Simulation summary

Calculations on Ga4Sb2O9 (space group Pbam) (start: r²SCAN) with G0W0 from r2SCAN yield a lowest direct r2SCAN+G0W0 bandgap of 4.90 eV and a ΔEg (direct minus fundamental, G0W0 from r²SCAN) of 0.08 eV.
Calculations on CsHgF₂ (space group P4/mmm) with G0W0 from r2SCAN yield a lowest direct r2SCAN+G0W0 bandgap of 5.12 eV and a ΔEg (direct minus fundamental, G0W0 from r²SCAN) of 0.60 eV.